r²SCAN+rVV10 predicts that the (103) surface plane of alpha-Zn2BaAs2 [#62] (remark: may be polar) has a surface formation energy of 0.91 J/m^2. r2SCAN gives the (111) surface plane of titanium silicide (Ti3Si) [#86] a surface formation energy of 2.15 J/m^2. r2SCAN predicts that the (01-18) surface plane of scandium tin oxide (ScSnO2) [#166] has a surface formation energy of 0.73 J/m^2. r2SCAN gives the (010) surface plane of Ti7GeO16 [#1] a surface formation energy of 1.16 J/m^2. r2SCAN gives the (021) surface plane of Sn7Be8ZrAs12P4 [#1] (remark: may be polar) a surface formation energy of 0.94 J/m^2. r2SCAN predicts that the (001) surface plane of CaAg2Bi2 intermetallic [#129] has a surface formation energy of 0.39 J/m^2. r2SCAN gives the (311) surface plane of lead germanide (PbGe7) [#215] a surface formation energy of 0.82 J/m^2. r2SCAN predicts that the (110) surface plane of strontium tin oxide (Sr4Sn3O10) [#139] has a surface formation energy of 1.26 J/m^2. r2SCAN gives the (310) surface plane of zirconium zinc oxide (Zr3Zn2O) [#213] a surface formation energy of 1.67 J/m^2. PBEsol gives the (110) surface of Ti2CuSb3 [P-4m2] a surface formation energy of 1.08 J/m^2. r²SCAN+rVV10 predicts that the (10-2) surface plane of CsAsSe2 [#14] has a surface formation energy of 0.28 J/m^2. r2SCAN gives the (101) surface of Pd5PtSi [P4/mmm] a surface formation energy of 1.63 J/m^2.